With PBEsol on rescaled r2SCAN geometries, we obtain for (100) cleavage through a layer of substitutional Mn on Ti sites in TiN (titanium nitride) (Fm-3m, cubic) (2.79 Mn/nm² (1 per 4 in-plane primitive cells), charge-neutral cell, cleaved between planes 2.12 Å apart, Ti and N in the outermost layer of both faces) (remark: not checked against measurements) a change in the rigid work of separation per Mn atom (from the pure crystal's) of -0.60 eV, a peak traction (in rigid separation, estimated at r2SCAN's peak opening) of 30.7 GPa and a relative change in the peak traction (from the pure crystal's, estimated at r2SCAN's peak opening) of -8.4 %.
With r2SCAN meta-GGA, we obtain for (100) cleavage through a layer of substitutional Mn on Cu sites in Cu (copper) (Fm-3m, cubic) (manganese sheet concentration 3.92/nm², equivalent to 1 in every 4 primitive planar cells, neutral supercell, split at an interlayer distance of 1.79 Å) (remark: not checked against measurements) a change in the rigid work of separation per Mn atom (from the pure crystal's) of -0.03 eV, a peak traction (in rigid separation) of 23.0 GPa and a relative change in the peak traction (from the pure crystal's) of -2.5 %.